Simulation summary

cubic yttrium oxide, O interstitial (O(i)), charge -1, spin 1/2, about C1 symmetry, nucleus: Y with 7 O at 2.25 to 2.46 Å, 2.46 Å from the atom with the most spin | PBEsol on HSE06 geometries (remark: this charge is never the stable one) | net spin on the atom (in its Voronoi cell): 0.005 electrons
quartz (silica) [No. 154], Pt interstitial defect (Pt(i)), charge +1, spin 1/2, about C2 symmetry, nucleus: Pt with 2 O at 2.05 Å, part of the defect and with the most spin | PBEsol on HSE06 geometries | net spin on the atom (in its Voronoi cell): 0.714 electrons
diamond cubic Si [Fd-3m], Mg on Si's site, charge 0, spin 1, about C3v symmetry, nucleus: Si with 4 Si at 2.34 to 2.36 Å, 5.78 Å from the atom with the most spin, mean of 3 alike | hybrid DFT (HSE06) | net spin on the atom (in its Voronoi cell): 0.009 electrons | net p spin on the atom (in its PAW sphere): 0.003 electrons
monoclinic hafnium oxide, C interstitial defect (C(i)), charge +1, spin 1/2, about C1 symmetry, nucleus: Hf with 7 O at 2.03 to 2.22 Å, 3.0 Å from the atom with the most spin | r²SCAN on HSE06 geometries | net spin on the atom (in its Voronoi cell): 0.015 electrons
β-silicon nitride, substitutional P on the Si site (PSi), charge -2, spin 1/2, about C1 symmetry, nucleus: P with 2 N at 1.73 to 1.76 Å, part of the defect and with the most spin | hybrid DFT (HSE06) (remark: this charge is never the stable one) | net spin on the atom (in its Voronoi cell): 0.573 electrons | net s spin on the atom (in its PAW sphere): 0.022 electrons | net p spin on the atom (in its PAW sphere): 0.352 electrons | net d spin on the atom (in its PAW sphere): 0.012 electrons
wurtzite zinc oxide, substitutional Co on the Zn site (CoZn), charge 0, spin 3/2, about C3v symmetry, nucleus: Co with 4 O at 1.97 to 1.99 Å, part of the defect and with the most spin | PBEsol on HSE06 geometries (remark: not a gapped ground state in this method) | net spin on the atom (in its Voronoi cell): 2.676 electrons
4H-silicon carbide, N–N defect pair (N(C)–N(i)), 4H polytype, charge +1, spin 1/2, on the quasi-cubic site of C, about Cs symmetry, nucleus: Si with 1 N at 1.72 Å and 3 C at 1.84 to 1.90 Å, 2.51 Å from the atom with the most spin | PBEsol on HSE06 geometries | net spin on the atom (in its Voronoi cell): 0.024 electrons
HfSiO4 [I41/amd], vacancy of O, charge +1, spin 1/2, about Cs symmetry, nucleus: Hf with 8 O at 2.09 to 2.27 Å, 3.65 Å from the atom with the most spin | DD-PBE0 on HSE06 geometries (remark: this charge is never the stable one) | net spin on the atom (in its Voronoi cell): 0.009 electrons
InGaZnO4 [P2/m], Sn on In's site next to a vacancy of In, Ga and Zn ordered in rows, charge -1, spin 1/2, on the In site with 6 O at a mean 2.19 Å and the In site with 6 O at a mean 2.19 Å, about C1 symmetry, nucleus: Sn with 6 O at 1.98 to 2.19 Å, part of the defect, 5.31 Å from the atom with the most spin | DD-PBE0 on HSE06 geometries | net spin on the atom (in its Voronoi cell): 0.000 electrons
zinc-blende SiGe, C–H defect pair (C(Si)–H(i)), an ordered alloy, charge 0, spin 1/2, about C3v symmetry, nucleus: Si with 4 Ge at 2.35 to 2.40 Å, 2.35 Å from the atom with the most spin, mean of 3 alike | DD-PBE0 on HSE06 geometries | net spin on the atom (in its Voronoi cell): 0.023 electrons